r2SCAN shifted to the HSE06 gap predicts that BaCu3V2O8(OH)2 [C2/m] has a refractive index n along [010] at λ = 589 nm of 2.01, a refractive index at 589 nm at 16° to the c axis of 2.03 and a RI at 589 nm (vibration direction 12° from a) of 2.08. Measurements on BaCu3V2O8(OH)2 (vésigniéite) find a refractive index of 2.04 (at 589 nm, middle principal value).